Calculated properties

r2SCAN+rVV10 predicts that triclinic SiPF₇ [P1, triclinic] has a ρ of 2.34 g/cc, an energy relative to competing phases of 23 meV/atom and an E_coh of 4.62 eV per atom.
r2SCAN gives rhombohedral La₂IrTe [R-3m, rhombohedral] a ΔHf of -1.3 eV per atom.